DFT results

Ag2AuNi (#123) (external pressure of 1.5 GPa) was studied in GGA-PBEsol, where its mean Fermi velocity equals 4.662 10⁵ m/s.
Within GGA-PBEsol, AgIn2Zn (#166) (+2.4% (0001) biaxial strain) (remark: doubtful) is found to have a mean Fermi velocity of 9.602 10⁵ m/s.
Within GGA-PBEsol, BaIrLa2 (#166) (+1% (0001) biaxial strain) (remark: doubtful) is found to have a mean Fermi velocity of 2.942 10⁵ m/s.
Within GGA-PBEsol, tetragonal CsO2 (#139) (+2.4% (001) biaxial strain) is found to have a mean Fermi velocity of 0.985 10⁵ m/s, an energy relative to the unstrained cell of 3.145 meV/atom and a mean in-plane stress, positive in tension of 1.141 GPa.
α-CTa2 (#164) (shear strain of +2.25% between the [1-100] and [0001] directions) was studied in DFT-LDA, where its mean Fermi velocity equals 3.975 10⁵ m/s, its energy relative to the unstrained cell equals 2.607 meV/atom and its shear stress equals 2.567 GPa.
Within rSCAN, ScAs (Pm-3m) (on the lattice of ScSb) (remark: doubtful) is found to have a mean Fermi velocity of 3.034 10⁵ m/s.
Within r²SCAN, Heusler Co2FeGe is found to have a mean Fermi velocity of 9.720 10⁵ m/s, a spin polarisation near the Fermi level of 93.45 % and a largest spin moment on one atom of 3.103 μB.
Within optB88-vdW, Ni2PtTi (#123) (+3% (001) biaxial strain) is found to have a mean Fermi velocity of 1.634 10⁵ m/s.
Within MGGAC, AuPTe (#8) (-1.2% uniaxial deformation along [010]) (remark: doubtful) is found to have a mean Fermi velocity of 6.844 10⁵ m/s.
Within GGA-PBEsol, FePdS2 (#187) (external pressure of 16 GPa) is found to have a mean Fermi velocity of 2.761 10⁵ m/s.
Within LDA+SOC, Ag2CuSn (#156) (remark: doubtful) is found to have a mean Fermi velocity of 9.196 10⁵ m/s.
HfN (#194) (-2.25% uniaxial deformation along [0001]) was studied in r²SCAN (remark: doubtful), where its mean Fermi velocity equals 5.209 10⁵ m/s.